DFT results

compound & space group & system & theory & remark & result & experiment \\
\hline
Cu24PtZr6Li5 & P-4m2, tetragonal & - & DFT (PBEsol) & - & theoretical Eg 0.00 eV & - \\
ScSbO3 & P-31c & - & DFT (r2SCAN) & - & compression modulus 29 GPa & - \\
Li7BiS2 & P41212 & - & r2SCAN+rVV10 & - & density ρ 3.13 g/cm3; decomposition energy (negative if stable) 37 meV per atom; atomization energy per atom 3.12 eV/atom & - \\
ReWO6 & Fm-3m, cubic & - & DFT (r2SCAN) & - & G 138 GPa; Young's modulus (Y) 352 GPa & - \\
InZn2LiTe4 & I-4, tetragonal & - & hybrid DFT (HSE06) & - & net magnetic moment μ 0.00 μB/atom & - \\
GdLiSi2N4 & Pc, monoclinic & - & DFT (r2SCAN) & the magnetic order is undecided & net magnetic moment μ 0.00 μB/atom & - \\
KNaGa2Ti4O12 & C2/c & - & hybrid DFT (HSE06) & - & theoretical Eg 4.87 eV & - \\
IrSbTe & P213 & interstitial H & r2SCAN+rVV10, against HSE06's band edges & - & formation energy of interstitial H⁺ with the Fermi level at the valence band maximum 0.51 eV & - \\
BiTlS2 & P6_3/mmc, hexagonal & - & DFT (r2SCAN) & - & formation enthalpy -0.49 eV/atom & - \\
In2Cd2Se5 & C2, monoclinic & - & hybrid DFT (HSE06) & - & theoretical Eg 1.63 eV & - \\
Zr6Sc3C8 & R-3, rhombohedral & - & DFT (r2SCAN) & the magnetic order is undecided & maximum on-site magnetic moment 0.03 Bohr magnetons; magnetization 0.05 T; Fermi-level spin polarization magnitude 63 % & - \\
Pt3NiW2 & Pm, monoclinic & - & DFT (r2SCAN) & - & theoretical Eg 0.00 eV & - \\
SnGa2ZnP4 & I-4, tetragonal & - & DFT (r2SCAN) & - & G 50 GPa; Young's modulus (Y) 125 GPa & - \\
Rh6Mn4O19(012) & P-1, triclinic & - & DFT (r2SCAN) & - & electron work function 5.79 eV & - \\
AgNpO4 & Cmmm & temperature: 1000 & PET-OMat corrected by r2SCAN & - & thermal expansion anisotropy (α_max − α_min along the cell axes) from 300 K to 1000 K in MD with a DFT-corrected potential 18.8 ×10⁻⁶ K⁻¹ & - \\
HfTiO4 & P21/c & - & DFT (r2SCAN) & - & theoretical Eg 3.37 eV & HfTiO4 (orthorhombic, Pbcn): optical gap 3.42 eV (film, annealed, indirect allowed transition, XPS Hf:Ti 0.38:0.62, optical absorption) \\
Sn2PtBa & Cmcm, orthorhombic & neutral Ba vacancy defect (VBa), under barium-rich conditions & DFT (r2SCAN) & - & formation energy E_f 2.76 eV & - \\
GaIn4Te5 & Cmcm, orthorhombic & - & r2SCAN+rVV10 & - & G 13 GPa; Young's modulus (Y) 33 GPa & - \\
ZnSr2Ge2OSe6 & P-42_1m, tetragonal & - & r2SCAN+rVV10 & - & theoretical Eg 1.87 eV & - \\
Ga2ZnGeAsP3 & Cm, monoclinic & - & DFT (r2SCAN) & - & net magnetic moment μ 0.00 μB/atom & - \\
GaCo3Ta3SiAs & P2_12_12_1, orthorhombic & - & DFT (r2SCAN) & - & density ρ 12.18 g/cm3; decomposition energy (negative if stable) 77 meV per atom; atomization energy per atom 5.83 eV/atom; DOS at EF 0.23 per eV per atom & - \\
In3LaTe6 & P4/ncc, tetragonal & - & r2SCAN+rVV10 & - & net magnetic moment μ 0.00 μB/atom & - \\
VWHg & P4/nmm & (001) surface & DFT (r2SCAN) & - & surface energy γ 0.61 J/m^2 & - \\
FeKGe2SiO8 & P-1, triclinic & neutral O vacancy defect (VO), under oxygen-rich conditions & r2SCAN+U & - & formation energy E_f 3.43 eV & - \\
Ga2Au9Ag4 & P31m, trigonal & - & DFT (r2SCAN) & - & compression modulus 130 GPa & - \\
Be3ReO2(OH)N2 & Pm & gap: HSE06, wavelength: 589, thickness: 500 & r2SCAN+rVV10 with independent particles and HSE06's gap, where absorption reaches 1 per μm & by direct transitions alone, 1.08 eV above the indirect gap & absorption onset (α = 1 μm⁻¹) 3.09 eV & - \\
SnNi3Ge & Pmma, orthorhombic & - & DFT (r2SCAN) & - & net magnetic moment μ 0.00 μB/atom & - \\
BaAu4In4 & P42/nmc & (001) surface & DFT (r2SCAN) & - & surface energy γ 0.73 J/m^2 & - \\
half-Heusler IrTiSb & F-43m, cubic & - & a fit to the RPA's screening (on r2SCAN's bands) & - & inverse range of the dielectric screening 1.41 Å⁻¹ & - \\
IrLu15O24 & R-3, rhombohedral & - & G0W0 with the Bethe-Salpeter equation (from r2SCAN) & - & lowest direct exciton energy (G0W0+BSE) 2.49 eV & - \\
Al2Si2O7 & C2/m, monoclinic & - & hybrid DFT (HSE06) & - & theoretical Eg 7.30 eV & - \\
RhLa2 & R-3m, rhombohedral & - & DFT (r2SCAN) & the magnetic order is undecided & net magnetic moment μ 0.14 μB/atom & - \\